First-principles data

crystal & case & functional & remark & axial hyperfine parameter b of ⁹¹Zr (defined by A∥ = a + 2b) [MHz] \\
\hline
monoclinic ZrO$_{2}$ & carbon substitutional on oxygen complexed with a chlorine substitutional on oxygen, charge 0, spin 1/2, on the O site with 4 Zr at a mean 2.21 Å and the O site with 3 Zr at a mean 2.09 Å, about C1 symmetry, nucleus: Zr with 6 O at 2.03 to 2.22 Å and 1 Cl at 2.44 Å, 4.71 Å from the atom with the most spin & r2SCAN on HSE06 geometries & this charge is never the stable one; the isotropic part lacks core polarization; in a test radical the isotropic part was over 25% off the all-electron value & -2.48 \\